## a-SiO$_{2}$ with 2.1 OSi(CH3)3 and 2.1 OH per nm², recoil ejection of OH from the surface, individual trajectory after a 8.33 eV surface-normal kick toward the vacuum on OH as a whole, linked to the slab by 1 O–Si bond, its O located 4.09 Å below the uppermost atom, 1.45 nm² cell at 0 K
r2SCAN molecular dynamics results
remark: may be off, as the trajectory didn't conserve energy well; a learned potential made the glass
magnetic moment within the OH's atomic spheres (at 5.64 fs): 0.00 μB
magnetic moment within the OH's atomic spheres (at 11.57 fs): 0.00 μB
magnetic moment within the OH's atomic spheres (at 19 fs): 0.00 μB
magnetic moment within the OH's atomic spheres (at 27.68 fs): 0.00 μB
magnetic moment within the OH's atomic spheres (at 42.63 fs): 0.47 μB
magnetic moment within the OH's atomic spheres (at 68.13 fs): 0.48 μB